Computed values

The band of the Si-N stretch of NH2 bonded to Si (2 modes per cell) at the reacting site after the step N-H* + HfCl4 → N-HfCl3* + HCl on (NH2 + H)/Si(100)-(2×1) with one pair on every dimer and all pairs oriented alike along the row (cell covering 1.2 square nanometres) was studied in r²SCAN+rVV10 (remark: the product may have lower forms), where its average length of the stretching bonds equals 1.745 angstrom and its Cartesian interatomic force constant along the bond equals 19.8 eV/Å². Within DFT (PBEsol), the band of the antisymmetric N-C stretch of CH3 bonded to N (mixed with the rock of CH3 bonded to N; the higher in wavenumber of 2 such; one mode per cell) at the reacting site before the step NMe2* + H* → HNMe2 (earlier: HNMe2 dissociates at a bond to H) on bare iridium (111) substrate (cell covering 1.0 square nanometres) is found to have an average length of the stretching bonds of 1.464 angstrom. The band of the N-H stretch of weakly hydrogen-bonded NH bonded to two Si (one mode per cell) at the reacting site after the step N-H* + Hf(OMe)4 → N-Hf(OMe)3* + MeOH on NH2/NH-terminated β-Si3N4(0001) (6.0 NH2 nm⁻², 6.0 NH nm⁻²) (cell covering 1.5 square nanometres) was studied in r²SCAN+rVV10 (remark: the product may have lower forms), where its average length of the stretching bonds equals 1.016 angstrom, its Cartesian interatomic force constant along the bond equals 40.1 eV/Å² and its length of the H···N hydrogen bond equals 2.59 angstrom. Within r²SCAN+rVV10, the band of the symmetric Ru-C stretch of C bonded to O and Ru (mixed with the symmetric Ru-C stretch of C bonded to three C and Ru; skeletal bend at C bonded to three C and Ru; one mode per cell) at the reacting site after the step Ru(dmbd)(CO)3 → Ru(dmbd)(CO)2* + CO (dmbd = 2,3-dimethylbutadiene) on OH-terminated α-Al2O3(0001) with 15.3 bridging OH nm⁻² (cell covering 1.4 square nanometres) (remark: the product may have lower forms) is found to have an average length of the stretching bonds of 1.876 angstrom, a Cartesian interatomic force constant along the bond of 11.3 eV/Å² and an assigned motion's contribution to the vibrational band of 37 %. The band of the antisymmetric Ru-C stretch of CH2 bonded to three Ru (mixed with the twist of CH2 bonded to three Ru; the higher in wavenumber of 2 such; one mode per cell) at the reacting site after the step Me* → CH2* + H* (earlier: Me is adsorbed alone) on bare Ru(0001) (1.0 nm² cell) was studied in r²SCAN+rVV10 (remark: the product may have lower forms), where its average length of the stretching bonds equals 2.069 angstrom, its Cartesian interatomic force constant along the bond equals 6.9 eV/Å² and its assigned motion's contribution to the vibrational band equals 61 %. Within r²SCAN+rVV10, the band of the Si-O stretch of OH bonded to In and Si (one mode per cell) at the reacting site after the step O-H* + InMe3 → O-InMe2* + CH4 on α-cristobalite SiO2(101) slab bearing 4.9 single silanols (≡Si-OH) per square nanometer of surface (cell covering 1.6 square nanometres) (remark: the product may have lower forms) is found to have an average length of the stretching bonds of 1.660 angstrom and a Cartesian interatomic force constant along the bond of 21.0 eV/Å². Within DFT (PBEsol), the band of the Al-O stretch of OH bonded to Al and In (2 modes per cell) at the reacting site before the step O-H* + O-AlMe2* → (O)2AlMe* + CH4 (earlier: AlMe3 monomer binds at O-H and loses Me as CH4) on amorphous InGaZnO4 slab bearing 6.9 OH per square nanometer of surface (cell covering 1.2 square nanometres) (remark: one small patch, and a learned potential made the glass) is found to have an average length of the stretching bonds of 1.865 angstrom. The band of the antisymmetric Ru-C stretch of CH2 bonded to C and Ru (mixed with the skeletal bend at C bonded to three C and Ru; torsion of CH3 bonded to C; 2 modes per cell) at the reacting site after the step Ru(dmbd)(CO)3 → Ru(dmbd)(CO)2* + CO* (dmbd = 2,3-dimethylbutadiene) on bare tungsten (110) substrate (cell covering 1.1 square nanometres) was studied in DFT (PBEsol) (remark: the product may have lower forms), where its average length of the stretching bonds equals 2.194 angstrom. Within r²SCAN+rVV10, the band of the Si-H stretch of SiH bonded to three Mo (one mode per cell) at the reacting site after the step SiH3(NiPr2) → SiH3* + NiPr2* on bare molybdenum (110) substrate (cell covering 1.1 square nanometres) (remark: the product may have lower forms) is found to have an average length of the stretching bonds of 1.489 angstrom and a Cartesian interatomic force constant along the bond of 16.2 eV/Å². Within DFT (PBEsol), the band of the Hf-Cl stretch of Cl bonded to Hf (the lower in wavenumber of 2 such; one mode per cell) at the reacting site after the step HfCl4 → HfCl3* + Cl* on bare cubic bixbyite In2O3(111) (cell covering 1.8 square nanometres) (remark: the product may have lower forms) is found to have an average length of the stretching bonds of 2.354 angstrom. Within rev-vdW-DF2, the band of the antisymmetric N-H stretch of weakly hydrogen-bonded NH2 bonded to Ga (2 modes per cell) at the reacting site before the step N-H* + SiMe3(NMe2) → N-SiMe3* + HNMe2 on NH2/H-terminated GaN(10-10) (one NH2 on each surface Ga, one H on each surface N) (cell covering 1.0 square nanometres) is found to have an average length of the stretching bonds of 1.026 angstrom. Within DFT (PBEsol), the band of the symmetric C-H stretch of CH3 bonded to Si (3 modes per cell) at the reacting site after the step N-H* + SiMe3(NMe2) → N-SiMe3* + HNMe2 on aminated monoclinic HfO2(001) with surface densities of 3.8 bridging NH2/nm² and 3.8 bridging OH/nm² (cell covering 1.1 square nanometres) (remark: the product may have lower forms) is found to have an average length of the stretching bonds of 1.104 angstrom. The band of the Zr-O stretch of OH bonded to two Zr (mixed with the bend of OH bonded to two Zr; one mode per cell) at the reacting site after the step O-H* + MoO2Cl2 → O-MoO2Cl* + HCl on hydroxyl-covered monoclinic ZrO2(001) with 7.5 bridged OH groups per nm² (cell covering 1.1 square nanometres) was studied in DFT (PBEsol) (remark: the product may have lower forms), where its average length of the stretching bonds equals 2.146 angstrom. Within rev-vdW-DF2, the band of the antisymmetric Mo-O stretch of O bonded to Mo (one mode per cell) at the reacting site after the step O-H* + MoO2Cl2 → O-MoO2Cl* + HCl on TiN(111), with a full layer of O in the places of the next N, and H on one O in three (0.9 nm² cell) (remark: an idealized termination; the product may have lower forms) is found to have an average length of the stretching bonds of 1.715 angstrom. The band of the Al-O stretch of OH bonded to Al (mixed with the bend of OH bonded to Al; motion of the slab's own bonds; the higher in wavenumber of 2 such; 2 modes per cell) on (0001) surface of AlN with three quarters of the outermost aluminum atoms bonded to OH and the remainder to H2O (cell covering 1.0 square nanometres) was studied in rev-vdW-DF2 (remark: the slab has an unscreened polarization field), where its average length of the stretching bonds equals 1.775 angstrom.